protonolysis reaction Si(CH3)(NH2)3(g) + NH3(g) → Si(NH2)4(g) + CH4(g)
functional: ωB97X-D3(BJ)
entropy of activation at 298 K and 1 bar (singlet pathway, from separated reactants): -167.3 J/(mol K)
zero-point vibrational energy contribution to the enthalpy of activation from separated reactants along the singlet path: 0.7 kJ mol⁻¹

reaction AlCpI2* → AlI2* + (Cp)* on Al-terminated Ni2Al3(10-11)
functional: harmonic transition-state theory on rev-vdW-DF2
remark: this method missed its lab check on barriers; an adsorbate's ring lies on the surface, and has nearly left its metal
log₁₀ of the forward rate constant k_f (s⁻¹) at 200 °C: 7.3
log₁₀ of the forward rate constant k_f (s⁻¹) at 300 °C: 8.3
log₁₀ of the forward rate constant k_f (s⁻¹) at 400 °C: 9.0

interstitial Pb in OSG (SiCOH) (a quarter of bridging linkages CH2), charge state q = +1, electron chemical potential at midgap, average over the cells' most stable sites
functional: r2SCAN+rVV10 on r2SCAN geometries
remark: not checked against measurements; the glass is a bond-switching model
solution energy relative to bulk Pb: 2.08 eV
incorporation energy relative to an isolated Pb atom: -1.02 eV

•Ga≡N3 defect near the interface of SiO2 on polar-face GaN, 0.7 Å into the GaN from interface 1, the Ga face, (0001), of GaN against SiO2, total charge 0, reaction: among the atoms of Ga-H + NH3, a step that breaks Ga-H and N-H and forms Ga-N and H-H
functional: r2SCAN+rVV10
remark: one path at one site in one model; a more direct path may be much lower; not checked against measurements
forward barrier height: 1.57 eV
reverse activation energy: 0.36 eV

amorphous In-Ga-Zn oxide (In:Ga:Zn = 1:2:1), In atom (bonded to 6 O; 3.64 Å from the defect) at interstitial H (charge -1; as a hydroxyl; nearest metals Ga at 2.5 Å, Ga at 2.5 Å, Ga at 2.8 Å, In at 2.8 Å and In at 3.0 Å)
functional: HSE06 on r2SCAN geometries
remark: such values missed their lab check, which had only other elements; a learned potential made the glass; it may ionize in a larger cell; metals trap two of the electrons, and in HSE06 such forms are almost never as stable as charge +1; includes a lasting rearrangement of the glass
indium-115 quadrupolar coupling C_Q: 167 MHz

Ge(100)-(2×1) with one SH and one H coadsorbed on each dimer in a non-alternating arrangement along the row, Mo atom (in ClMoO2; bonded to 2 O and Cl, and to S of the surface) of the adsorbed product of the step S-H* + MoO2Cl2 → S-MoO2Cl* + HCl, θ = 0.78 nm⁻²
functional: r2SCAN+rVV10
remark: the product may have lower forms
smallest bonded Mo–O distance: 1.68 Å
distance from Mo to its farthest bonded O neighbor: 1.71 Å
Mo–Cl bond length: 2.28 Å
Mo–S(surf) bond length: 2.26 Å
vertical distance above the highest heavy atom of the adsorbate-free surface: 0.1 Å

cubic carbon (Fd-3m, No. 227), Sr_{C}, defect charge +1, spin magnetic moment 3 μ_B
functional: PBEsol
remark: from a small supercell, whose images affect the defect strongly
on-site IFC of Sr (softest axis): 24.1 eV/Å²
Sr self-force constant in the principal direction of intermediate stiffness: 33.1 eV/Å²
largest eigenvalue of the on-site force-constant matrix of Sr: 33.8 eV/Å²

aqueous AlCl2(H2O)-NHAl(OH)2(H2O) + HF reaction (Al–N cleavage, AlN cluster model), 3 extra explicit H2O, [etchant] = 1 M, incoming ligand coordinates to the metal first
functional: ωB97M-V/SMD//B3LYP-D4
remark: this method missed its lab check; includes the metal's uptake of water; the metal may hold too few waters; forms with a further bridge, which can be much lower, were left out
ΔE_el(separated reactants → reactant complex): -91.1 kJ mol⁻¹
electronic energy of TS1 (Al–F bond formation and H transfer) relative to the separated reactants: -51.1 kJ mol⁻¹
ΔE_el of the intermediate vs. separated reactants (scissile bond intact, new non-aqua ligand on the metal): -131.7 kJ mol⁻¹
electronic energy of TS2 (Al-N bond cleavage) relative to the separated reactants: -54.8 kJ mol⁻¹
ΔE_el(separated reactants → product complex): -183.5 kJ mol⁻¹

clean RuO2(110) surface, ordered monolayer of the alcohol C12H26O (R-OH → RO* + H*, R = dodecyl, H* on a surface anion), 5.1 molecules/nm², 2 per cell
functional: BEEF-vdW on rev-vdW-DF2 geometries
remark: not checked against measurements; r2SCAN+rVV10's magnetism here may be an artefact
work function Φ of the uncoated substrate: 5.78 eV

the aqueous cleavage of the Hf-O bond of Hf(OH)3-OTi(OH)3 (a cluster model of doped or mixed HfO2) by H2O2 (keeping its O-O bond), 3 further explicit waters, etchant at 1 mol/L, a path on which the metal first binds the new group
functional: r2SCAN-D4/SMD//B3LYP-D4
remark: this method missed its lab check; includes the metal's uptake of water; the metal may hold too few waters; forms with a further bridge, which can be much lower, were left out
ΔG_TS1 relative to the sum of the isolated reactants (Hf–O bond making, T = 25 °C): -27.3 kJ mol⁻¹
G_rel of the 1st intermediate (intact bond, new metal-bound group other than H2O, T = 25 °C, referenced to separated reactants): -51.0 kJ mol⁻¹
G_rel of the 2nd TS (H transfer, 25 °C, reference: reactants at infinite separation): -53.6 kJ mol⁻¹
ΔG(separated reactants → Int2) at 25 °C, with the bond still intact and a new ligand other than water on the metal: -68.8 kJ mol⁻¹
ΔG(TS3, 2 H transfers) vs. separated reactants at 25 °C: -40.5 kJ mol⁻¹

wurtzite gallium nitride, Mg_{Ga}-Al_{Ga}, charge 0, spin 1/2, about C1 symmetry, nucleus: Al with 4 N at 1.85 to 1.91 Å, part of the defect, 3.8 Å from the atom with the most spin
functional: HSE06
remark: may not be the lowest state of this charge; not fully relaxed; the cell is far too small for this state
quadrupole coupling constant C_Q(²⁷Al): -3.80 MHz
η_Q: 0.43
spin density integrated over the atom's Voronoi cell: 0.000 electrons
d-orbital spin population in the atom's PAW sphere: 0.001 electrons

product complex of the gas-phase protolysis TaH2Cp2Cl + HCl → TaHCp2Cl2 + H2, multiplicity = 1
functional: r2SCAN-D4//ωB97X-D3(BJ)
remark: not checked against measurements
enthalpy minus the summed enthalpies of the isolated reactants, all at 298 K: -82.0 kJ mol⁻¹

α-quartz SiO2 (P3221), C on Si's site next to interstitial F, net spin 1 μB at charge -2 and 0 μB at charge -3
functional: HSE06
remark: it has rearranged away from the named sites; the pair isn't bound at some charges; an unsure charge correction
ΔQ in the one-dimensional configuration coordinate diagram (-2/-3): 15.00 amu^½ Å
largest atom displacement on changing charge state, -2/-3: 1.61 Å

Ce-doped MgZnO2 (Pmc2₁), 6.25% Ce_Zn, 1.3×10²¹ cm⁻³, ordered alloy, periodic dopants in charge state q = 0, undoped lattice parameters from r2SCAN
functional: r2SCAN
remark: the same calculation in HSE06 missed its lab check; dopant states pin the Fermi level, so the carrier count is an estimate
change in optical m* on switching on spin-orbit coupling for the pristine host in the rigid-band approximation (RBA) at the same n-type carrier density: 0.0 %

the first intermediate in the aqueous cleavage of the Si-P bond of SiH2(OH)-PH2 (a cluster model of phosphorus-doped silicon) by NH2O⁻, 3 further explicit waters, etchant at 1 mol/L, associative path; at this point: adduct
functional: ωB97M-V/SMD//B3LYP-D4
Si(central)–P(leaving) Wiberg index: 0.88
intrinsic atomic orbital partial charge on the central silicon atom: 1.02 e
IAO-derived partial atomic charge on the P being displaced: -0.24 e

cubic silicon carbide (F-43m, No. 216), magnesium on the silicon sublattice at the C-core 30° Shockley partial dislocation, Burgers vector 1/6⟨112⟩, line along ⟨110⟩, glide plane (111), core structure: glide set, with its core atoms paired along the line, one defect per 12.3 Å of line
functional: HSE06 on r2SCAN geometries
remark: the same calculation in r2SCAN missed its lab check in Si
segregation energy to the dislocation for charge state -1, sign chosen so that positive means attraction: 1.47 eV
segregation energy to the dislocation for charge state 0, sign chosen so that positive means attraction: 1.63 eV
segregation energy to the dislocation for charge state -2, sign chosen so that positive means attraction: 0.92 eV

zinc-blende aluminum arsenide (F-43m, No. 216), Va_{Al}-Te_{As}, charge -2, atom: Te with 3 Al at 2.63 Å, part of the defect
functional: r2SCAN
ground-state Bader charge of Te: -1.29 e

HfF4(100) with one added HfF4 unit, reaction HfH2* + F* + H2(g) → HfH3* + HF(g) at the added Hf atom (originally bonded to 6 F), 1.52 nm² cell
functional: ωB97M-V//r2SCAN+rVV10
remark: not checked against measurements
reaction energy for uptake of the ligand: 1.97 eV

amorphous In-Ga-Zn oxide (In:Ga:Zn = 1:1:4), O atom (bonded to 2 Ga and 1 Zn; 3.35 Å from the defect) at an O vacancy holding one H (charge -1; as H on metal; the missing O was bonded to 1 Ga and 2 Zn; nearest metals Ga at 1.6 Å, Zn at 1.7 Å, Zn at 2.3 Å, Zn at 3.1 Å and Zn at 3.2 Å)
functional: r2SCAN
remark: not checked against measurements; a learned potential made the glass; metals trap two of the electrons, and in HSE06 such forms are almost never as stable as charge +1; without the cell's charged background, about 0.2 eV higher per unit of positive charge; with the core hole its sign may differ
initial-state O 1s core-level binding energy shift relative to the O average in the defect-free film: 0.14 eV
initial-state oxygen 1s core-electron binding energy minus that of the same atom without the defect: -0.20 eV

Si2Cl6 on anatase TiO2(101) after fluorination to 5.2 terminal and 5.2 bridging F per nm², non-dissociative adsorption, θ = 0.86 nm⁻²
functional: ωB97M-V//r2SCAN+rVV10
remark: not checked against measurements
adsorption energy, defined as E(adsorbate/surface) − E(surface) − E(free adsorbate): -0.54 eV

interstitial Ga in amorphous ZrO2, charge state q = +3, electron chemical potential at midgap, average over the cells' most stable sites
functional: r2SCAN+rVV10 on r2SCAN geometries
remark: not checked against measurements; a learned potential made the glass
solution energy relative to bulk Ga: -1.91 eV
incorporation energy relative to an isolated Ga atom: -4.94 eV

monolayer GaInS3 in the α-In2Se3 structure with atomic sequence S–Ga–S–In–S from bottom to top, AbBaC-stacked polar form on the polar form's lattice, the polar form being the one with its fourfold metal below
functional: LDA
remark: not checked against measurements
energy difference ΔE with respect to the polar phase: 5.05 meV per 5-atom cell

gaseous TiCl3(NSi2H6), name: trichloro(disilylamido)titanium
functional: CCSD(T)//ωB97X-D3(BJ)
remark: not checked against measurements; a large triples correction
AEA: 2.40 eV
vertical photodetachment energy of the anion: 2.90 eV

the gas-phase ligand exchange Ni(CH2CHCH2)2 + GeH4 → NiH(CH2CHCH2) + GeH3CH2CHCH2
functional: ωB97X-D3(BJ)
entropy of activation at 298 K and 1 bar (singlet pathway, from separated reactants): -147.8 J/(mol K)
zero-point vibrational energy contribution to the enthalpy of activation from separated reactants along the singlet path: 8.6 kJ mol⁻¹

cubic iridium (Fm-3m, No. 225), step edge parallel to [1-12] between (110) terraces, obtained from the unreconstructed stepped (7 5 -1) surface with single-layer steps and 6.6 Å terraces
functional: LDA on rescaled PBEsol geometries
remark: rough, as it depends on the slab's thickness; such dipoles came out smaller than the few measured ones
step dipole per period along the edge (positive values lower the work function): -0.012 D

aqueous Hf(OH)2F-OHf(OH)3 + H3PO4 reaction (Hf–O cleavage, HfO2 cluster model), 3 extra explicit H2O, [etchant] = 1 M, incoming ligand coordinates to the metal first
functional: LC-ωPBE-D3(BJ)/SMD//B3LYP-D4
remark: this method missed its lab check; the change with temperature is unreliable; the metal has fewer neighbors than in many solids, so may react far more easily than its film; the metal may hold too few waters; ωB97M-V's barriers on metals are below measured ones; forms with a further bridge, which can be much lower, were left out
log₁₀(k_TST/s⁻¹) per bond (80 °C, [etchant] = 1 M): 5.6
log₁₀(k_TST/s⁻¹) per bond (160 °C, [etchant] = 1 M): 6.6

reaction IrCl(CO)3* + H* → Ir(CO)3* + HCl* on Si-terminated IrSi(011) (axes b < a < c) precovered with 10.2 H per nm², slab area 1.57 × 10⁻¹⁴ cm² per cell
functional: r2SCAN+rVV10//rev-vdW-DF2
remark: the same calculation in rev-vdW-DF2 missed its lab check on clean surfaces' barriers; the layer rearranges into a higher form than its reference, and a lower one may exist; only an estimate, as no saddle converged
activation energy E_a (reference: reactants adsorbed separately): 1.61 eV
ΔE_TS relative to the clean surface (gas-phase reference for both): 1.20 eV

isolated Hf(ads) at step B (triangular microfacet) of Cu(111)
functional: transition-state theory on RPBE with r2SCAN+rVV10's prefactor
remark: the same calculation in r2SCAN+rVV10 missed its lab check on barriers; the adatom is metastable, as it's lower once it enters or rearranges the surface; only a scale, as the barrier is under 3 kT
intralayer hop rate per path on the terrace, 25 °C: 1.9e+11 s⁻¹
intralayer hop rate per path on the terrace, 100 °C: 2.9e+11 s⁻¹
intralayer hop rate per path on the terrace, 250 °C: 4.7e+11 s⁻¹
intralayer hop rate per path on the terrace, 400 °C: 6.2e+11 s⁻¹

reaction Hf(MeCp)2(NH3)* → Hf(MeCp)2* + NH3* on Hf/N-terminated HfN(100)
functional: rev-vdW-DF2
remark: this method missed its lab check; no saddle, as the path falls straight to the products
top of the proposed energy profile, referenced to the adsorbed reactant: 0.07 eV

bare wurtzite ZnO(10-10), ordered monolayer of C6H6O (R-OH → RO* + H*, R = phenyl, H* on a surface anion)
functional: rev-vdW-DF2
remark: not checked against measurements; a small difference, which magnifies errors
energy change per molecule added on taking the packing density from 2.39 to 2.98 per nm² (negative if energy is released): -2.3 eV
energy change per molecule added on taking the packing density from 2.98 to 3.98 per nm² (negative if energy is released): -0.8 eV

elementary step MoCl4(ads) + H(ads) → MoCl3(ads) + HCl(ads) on Si-terminated Mo3Si(110) at a precoverage of 14.8 H nm⁻², slab area 1.35 × 10⁻¹⁴ cm² per cell
functional: harmonic transition-state theory on RPBE//rev-vdW-DF2
remark: an adsorbed state may be short-lived; the layer rearranges into a higher form than its reference, and a lower one may exist; the barrier may be too low, as DFT didn't follow the whole path; only an estimate, as no saddle converged; may be too fast, as any rise to the separated fragments isn't counted
log10 of the forward rate constant in site⁻¹ s⁻¹ at 200 °C and unit coverages: -11.3
log10 of the forward rate constant in site⁻¹ s⁻¹ at 300 °C and unit coverages: -7.0
log10 of the forward rate constant in site⁻¹ s⁻¹ at 400 °C and unit coverages: -4.0

gaseous BeCl2, corresponding to the crystal of space group I41/acd with a primitive cell of 16 formula units
functional: rev-vdW-DF2
μ: 0.00 D
lowest normal-mode frequency (harmonic): 234 cm-1